At the HSE06 hybrid DFT level, tetragonal CsCuMoTe4 [I-4] shows a calculated bandgap energy of 0.9 eV.

According to r2SCAN meta-GGA, H_{i} in monoclinic KTe4 [P21/c] has an Eb of one added H atom of -0.95 eV, an effective volume of one added hydrogen atom of 10.8 Å3 and a net spin moment change of the simulation cell after inserting one hydrogen atom of 1 μB.

According to r2SCAN+rVV10, monoclinic Cd3I5 [C2/m] has a ρ_calc of 5.40 g/cm^3, a decomposition energy (negative if stable) of 27 meV atom⁻¹ and a cohesive energy (E_coh) of 2.05 eV per atom.

At the HSE06 hybrid DFT level, tetragonal Sr3Al2O5Te [P4/mmm] shows a calculated minimum direct band gap of 1.84 eV.

At the r2SCANh level, monoclinic Ca4ZrN4 [C2/c] shows a volume of 17 Å³ per atom.

According to r2SCAN meta-GGA, H_{i} in monoclinic Lu2PtGe6 [C2/m] (remark: in a cell of 18 atoms) has an Eb of one added H atom of -0.47 eV and an effective volume of one added hydrogen atom of 3.1 Å3.

According to r2SCAN meta-GGA, a (100)-oriented surface of monoclinic Y12AuNb3O28 [P2] has a surface formation energy of 1.2 J m⁻².

At the r2SCAN, against HSE06's band edges level, N_{S} in tetragonal MgCdS2 [I-42d] shows an EC − ED of 2.51 eV, an EA − EV for N of 0.98 eV and a distance of the deepest charge transition level from the closer band edge of 0.98 eV.